First-principles data

formula  symmetry  theory  remark  result
K₂Ni₃Se₄  Fddd  r2SCAN  -  shear modulus 11.1 GPa; Young's modulus 29.3 GPa; Poisson ratio 0.32; density 4.51 g/cm³; hydrostatic bulk modulus 22.5 GPa; universal anisotropy index 1.1
Fe₈Sn₂B₃  Pmmn  r2SCAN  -  site moments (Sn) -0.06 μB
La₄PtAgAu₂  R3̄m  r2SCAN  -  colour CIELAB (L*) 79; colour CIELAB (a*) -3; colour CIELAB (b*) 16; colour CIELAB (C*) 16
Ag₂SnTe₃  Cc  r2SCAN+rVV10  -  bulk modulus 40 GPa
CsHgCo₂Br₈  R3̄  r2SCAN+U+rVV10  -  mean Bader charge (Cs) 0.86 e; mean Bader charge (Hg) 0.80 e; mean Bader charge (Co) 1.09 e; mean Bader charge (Br) -0.48 e
Rh₄PtIn₅  P4/mmm  r2SCAN  metallic, and in good metals electrons carry most of the heat  bulk over shear modulus 3.62; longitudinal sound speed 4.44 km/s; transverse sound speed 2.00 km/s; mean sound speed 2.25 km/s; Debye temperature 262 K; minimum lattice thermal conductivity 0.72 W/(m K)
CaO₃  Aea2  r2SCAN  -  r2SCAN gap without the coupling 3.01 eV
EuAlH₅  P2₁2₁2₁  r2SCAN  -  formation energy -0.41 eV/atom
MgTiRhAl  F4̄3m  r2SCAN  -  distance to the next valence band 0.00 eV
Ba₄GeI₃  P2/c  r2SCAN+rVV10  -  formation energy -1.48 eV/atom
Y₆P₅Br  C2/m  r2SCAN  -  reflectance (450 nm) 31 %; reflectance (550 nm) 29 %; reflectance (633 nm) 23 %; reflectance (650 nm) 21 %
YCo2Ga2B  P4/mmm  r2SCAN  -  electrons per atom (filled shells, Y 4d) 2.2; band centre from the Fermi level (filled shells, Y 4d) -2.84 eV; electrons per atom (filled shells, Co 3d) 7.9; band centre from the Fermi level (filled shells, Co 3d) -2.16 eV; electrons per atom (filled shells, Ga 4s) 1.1; band centre from the Fermi level (filled shells, Ga 4s) -7.08 eV
C₄H₄CuN₄O₆  Pmna  r2SCAN+rVV10  -  electron mass (along c) 28 m_e
Tl₂SmTbS₄  P2/m  r2SCAN+rVV10 shifted to the HSE06 gap  -  refractive index at 589 nm (along b) 2.74; refractive index at 589 nm (along a) 2.74; refractive index at 589 nm (perpendicular to the ab plane) 2.82
Ti₄AuAlC₂  P6̄m2  r2SCAN  -  magnetisation 0.042 T; spin polarisation at Fermi level -17 %
Gd₃YFe₄O₁₂  Pm  r2SCAN+U  -  formation energy -2.83 eV/atom
CsSrYCl₆  P312  HSE06  -  computed least direct gap 6.93 eV; computed band gap with spin-orbit coupling 6.85 eV
Ba₆Sn₂NS  Fm3̄m  r2SCAN+rVV10  -  mean Bader basin volume (Ba) 31.3 Å³; mean Bader basin volume (Sn) 69.3 Å³; mean Bader basin volume (N) 18.9 Å³; mean Bader basin volume (S) 31.5 Å³
ZrCo₂Ga₃  P6/mmm  r2SCAN  -  formation energy -0.33 eV/atom
RbFeHfS3  P-1  r2SCAN shifted to the HSE06 gap  -  refractive index at 589 nm (at 32° from c) 2.36; refractive index at 589 nm (at 56° from b) 2.93; refractive index at 589 nm (at 3° from a) 3.29
Rb4Ta2S11  Pca21  r2SCAN + SOC  -  valence spin splitting 0.00 meV; conduction spin splitting 6 meV
La₃AgSnS₇  P6₃  r2SCAN  -  field gradient Vzz (Ag) 16.3 ×10²¹ V/m²; field gradient's asymmetry (Ag) 0.00; field gradient Vzz (La) -6.62 ×10²¹ V/m²; field gradient's asymmetry (La) 0.98; quadrupole coupling size (La) 33.0 MHz; highest NQR line (La) 6.33 MHz
CuGeIrS₄  Imma  r2SCAN  -  quadrupole coupling size (Ge) 23.6 MHz; highest NQR line (Ge) 3.91 MHz
BaCaZn₁₇  R3m  r2SCAN  -  states at the Fermi level 0.33 per eV per atom